zinc-blende GaSb / LDA / unit cell dimension a 6.056 angstrom / D_calc 5.726 g/cm³ / average nearest-neighbor distance ⟨dNN⟩ 2.622 angstrom / shortest interatomic distance 2.622 angstrom [measured: a = 6.1 Å (cubic), density = 5.62 g/cm³ (zincblende)]
ordered Si₀.₅Ge₀.₅ (I4̄m2), with -0.8% equibiaxial strain applied parallel to (001) / PBEsol / unit cell dimension a 3.891 angstrom / unit-cell edge length c 16.79 angstrom
RbWN2F (P4/mmm) / r²SCAN / unit cell dimension a 3.959 angstrom / unit-cell edge length c 4.382 angstrom
CdTe (R3m), Cl_Te, 25% Cl-doped, under +1% (111) epitaxial strain / PBEsol / unit cell dimension a 4.621 angstrom / unit-cell edge length c 11.10 angstrom / doped-site bond distance d_avg, averaged over the 4 nearest neighbours 2.785 angstrom / relative change in mean atomic volume -0.740 %
SnGe5 (C2/m) / PBEsol / unit cell dimension a 13.66 angstrom / lattice parameter b 4.117 angstrom / unit-cell edge length c 11.67 angstrom / conventional unit-cell parameter β 115.2 °
AlScY₂O₆ (R3) / PBEsol / unit cell dimension a 5.411 angstrom / unit-cell edge length c 13.51 angstrom / D_calc 5.028 g/cm³ / average nearest-neighbor distance ⟨dNN⟩ 1.994 angstrom / mean interatomic distance between yttrium and its 6 nearest neighbouring atoms 2.312 angstrom
ordered NiGe₀.₅Si₀.₅ (Pmc2₁) / PBE / unit cell dimension a 3.406 angstrom / lattice parameter b 5.752 angstrom / unit-cell edge length c 5.300 angstrom / D_calc 6.976 g/cm³ / average nearest-neighbor distance ⟨dNN⟩ 2.319 angstrom / shortest interatomic distance 2.292 angstrom
Cd₃S₂Se (P3m1) / r²SCAN / unit cell dimension a 4.215 angstrom / unit-cell edge length c 10.34 angstrom
chalcopyrite CdGeP₂ / PBEsol / unit cell dimension a 5.713 angstrom / unit-cell edge length c 10.87 angstrom / D_calc 4.626 g/cm³ / average nearest-neighbor distance ⟨dNN⟩ 2.390 angstrom / shortest interatomic distance 2.342 angstrom [measured: a = 5.741, c = 10.775 Å (chalcopyrite, 298 K), density = 4.62 g/cm³ (chalcopyrite, from lattice constants)]
MoWS₃Se (Cm), Sb_S (site 5 of 6), with 16.7% antimony / PBE+D3(BJ) / unit cell dimension a 26.22 angstrom / lattice parameter b 3.157 angstrom / unit-cell edge length c 5.554 angstrom / doped-site bond distance d_avg, averaged over the 3 nearest neighbours 2.832 angstrom / relative change in mean atomic volume 4.625 %
CdI2-type HfS₂, with -1% equibiaxial strain applied parallel to (0001) / PBE+D3(BJ) / unit cell dimension a 3.569 angstrom / unit-cell edge length c 5.778 angstrom [measured: unstrained HfS2 (hexagonal, P-3m1): a = 3.64, c = 5.84 Å]
ordered W₀.₅Mo₀.₅O₃ (Amm2) / rev-vdW-DF2 / unit cell dimension a 3.764 angstrom / lattice parameter b 3.778 angstrom / unit-cell edge length c 14.32 angstrom